DFT results

Calculations on ordered Ga₀.₇₅Al₀.₂₅As₀.₅Sb₀.₅ (Pmm2) ((100)-plane biaxial strain: +1.6%) with MACE-MPA-0+D3(BJ) (machine-learned potential) yield an E(ε) − E(0) of 4.760 meV atom⁻¹ and an average of the two in-plane principal stresses (tension taken as positive) of 1.825 GPa.
Calculations on Ta3NbRh4In2 (Amm2) with DFT (r2SCAN) (remark: without LO-TO splitting) yield a maximum zone-center phonon frequency (no LO-TO splitting) of 243 1/cm.
Calculations on HfZn₃ intermetallic (Pm-3m) with r2SCAN+SOC yield a D(E) averaged from about 0.2 eV below to about 0.2 eV above EF of 0.583 states/eV per atom.
With MACE-MPA-0 (machine-learned potential), we obtain for Rh₃CuTi₄ intermetallic (P4/mmm) a formation energy per atom of -0.58 eV per atom.
With SOGGA, we obtain for Na₃AgTe (sodium silver telluride) (P6₃/m) (remark: doubtful) a D(E) averaged from about 0.2 eV below to about 0.2 eV above EF of 0.209 states/eV per atom.
Calculations on ordered In₀.₂Al₀.₈P₀.₂As₀.₈ (R3m) (uniaxially strained by +1.5% along [0001]) with DFT-PBEsol yield a lowest zone-center optical phonon frequency (negative if imaginary) of 40.33 1/cm.
With PET-OMat-S (machine-learned potential), we obtain for LiLuS2 (I41/amd) a second-order elastic constant C44 of 35.81 GPa, a νH of 0.201, an isotropic aggregate VP of 4.474 km s⁻¹, a transverse elastic wave velocity in the polycrystal of 2.737 km s⁻¹ and a Debye temperature from elastic constants of 334.1 K.
Calculations on Cs2NaInH6 (Fm-3m) with DFT-PBEsol yield a formation energy per atom of -0.17 eV per atom.
With DFT (r2SCAN), we obtain for Au₂CdSiS₄ (I-42m) a formation energy per atom of -0.39 eV per atom.
Calculations on C54-TiSi₂ with DFT (r2SCAN) yield a D(E) averaged from about 0.4 eV below to about 0.4 eV above EF of 0.344 states/eV per atom.
Calculations on In2CO (I-42d) with SevenNet-0 (machine-learned potential) yield a G_VRH of 33.81 GPa, an aggregate Young's modulus Y (VRH) of 91.53 GPa, a second-order elastic constant C11 of 128.4 GPa, a second-order elastic constant C12 of 91.82 GPa, a second-order elastic constant C13 of 89.10 GPa and a second-order elastic constant C33 of 141.6 GPa.
With r2SCAN+SOC, we obtain for V4GaSnC2 (P-6m2) a V/N of 12.5 A^3/atom.